DFT results

crystal, space group, method, Bi 6s orbital occupancy per atom, band center ε_6s − E_F of occupied Bi states [eV], Bi 6p orbital occupancy per atom, band center ε_6p − E_F of occupied Bi states [eV]
intermetallic La4RuBi2, I4/mmm, r2SCAN+rVV10, 1.6, -10.87, 3.8, -2.40